Calculated properties

formula	functional	formation energy [eV/atom]	observed
Ir3Ge7-type trimolybdenum heptaantimonide	BEEF-vdW	0.06	-
chalcopyrite cadmium silicon diarsenide	optB88-vdW	-0.11	formation enthalpy -74.5 kJ/mol, or -0.193 eV/atom